Calculated properties

transition-state theory with Eckart tunneling on PW6B95-D3(BJ)//ωB97X-D3(BJ) gives the gas-phase reaction MoCp2 + Si(OH)(OSiH3)3 → MoH(OSi(OSiH3)3)Cp2 (second reactant: a molecular model of a lone silanol; surface modeled: silica) (remark: not checked against measurements; needs a change of spin, so may be far slower; another path, which needs no crossing of spins, may set the rate) a common logarithm of the limiting high-pressure second-order rate constant in cm³/(molecule·s) at 100 °C via the singlet pathway of -18.6, a common logarithm of the limiting high-pressure second-order rate constant in cm³/(molecule·s) at 200 °C via the singlet pathway of -18.4, a common logarithm of the limiting high-pressure second-order rate constant in cm³/(molecule·s) at 300 °C via the singlet pathway of -18.2 and a common logarithm of the limiting high-pressure second-order rate constant in cm³/(molecule·s) at 400 °C via the singlet pathway of -18.0.

transition-state theory with Eckart tunneling on ωB97M-V//ωB97X-D3(BJ) gives the gas-phase addition Mo((CH3)3CN)2Cl2 + SiH4 → Mo((CH3)3CNH)((CH3)3CN)(SiH3)Cl2 (remark: not checked against measurements; may be far slower at low pressure) a log₁₀ of the rate coefficient in cm³ molecule⁻¹ s⁻¹ at 100 °C in the high-pressure limit of -31.1, a log₁₀ of the rate coefficient in cm³ molecule⁻¹ s⁻¹ at 200 °C in the high-pressure limit of -27.5, a log₁₀ of the rate coefficient in cm³ molecule⁻¹ s⁻¹ at 300 °C in the high-pressure limit of -25.1 and a log₁₀ of the rate coefficient in cm³ molecule⁻¹ s⁻¹ at 400 °C in the high-pressure limit of -23.4.

transition-state theory with Eckart tunneling on r2SCAN-D4//ωB97X-D3(BJ) gives the gas-phase protolysis Pt(CH3O)(MeCp)(CH3)2 + CH3OH → Pt(CH3O)2(MeCp)(CH3) + CH4 (remark: the same calculation in ωB97M-V missed its lab check on rates; part of the path wasn't followed, so the barrier may be higher) a log₁₀ of the rate coefficient in cm³ molecule⁻¹ s⁻¹ at 100 °C in the high-pressure limit of -32.6, a log₁₀ of the rate coefficient in cm³ molecule⁻¹ s⁻¹ at 200 °C in the high-pressure limit of -28.8, a log₁₀ of the rate coefficient in cm³ molecule⁻¹ s⁻¹ at 300 °C in the high-pressure limit of -26.3 and a log₁₀ of the rate coefficient in cm³ molecule⁻¹ s⁻¹ at 400 °C in the high-pressure limit of -24.5.

transition-state theory with Eckart tunneling on ωB97M-V//ωB97X-D3(BJ) gives the reaction of Ta(CH3O)5 with N2H4 to form Ta(NH2NH)(CH3O)4 and CH3OH in the gas phase (remark: this method missed its lab check on rates) a log₁₀ of the rate coefficient in cm³ molecule⁻¹ s⁻¹ at 100 °C in the high-pressure limit of -16.8, a log₁₀ of the rate coefficient in cm³ molecule⁻¹ s⁻¹ at 200 °C in the high-pressure limit of -16.4, a log₁₀ of the rate coefficient in cm³ molecule⁻¹ s⁻¹ at 300 °C in the high-pressure limit of -16.2 and a log₁₀ of the rate coefficient in cm³ molecule⁻¹ s⁻¹ at 400 °C in the high-pressure limit of -15.9.